Simulation summary

Cu₃MgS₂SeTe (space group Pm, monoclinic) | PET-OMat-S (machine-learned potential) (remark: without LO-TO splitting) | highest zone-center phonon 366 cm⁻¹
scandium titanium phosphide ScTiP₂ (space group P4/mmm, tetragonal) | PET-OMAD-S (machine-learned potential) (remark: without LO-TO splitting) | highest zone-center phonon 414 cm⁻¹
vanadium aluminum nitride V₃AlN₂ (space group P6₃/mmc, hexagonal) | SevenNet-l3i5 (machine-learned potential) (remark: without LO-TO splitting) | highest zone-center phonon 594 cm⁻¹
GeSbZr₆ (space group Pm3̄, cubic) | MACE-MPA-0 (machine-learned potential) (remark: without LO-TO splitting) | highest zone-center phonon 204 cm⁻¹
K2CdH4 (space group I4/mmm) | DFT-PBEsol (remark: without LO-TO splitting) | highest zone-center phonon 1121 cm⁻¹
Fe2Sn (space group P-3m1) | DFT-HSE06 (remark: without LO-TO splitting) | highest zone-center phonon 227 cm⁻¹
nickel gold antimonide Ni₉AuSb₂ (space group P4/mmm, tetragonal) | SevenNet-l3i5 (machine-learned potential) (remark: without LO-TO splitting) | highest zone-center phonon 226 cm⁻¹
titanium niobium cobalt silicide TiNbCo₂Si₄ (space group P4̄m2, tetragonal) | DFT-PBEsol (remark: without LO-TO splitting) | highest zone-center phonon 453 cm⁻¹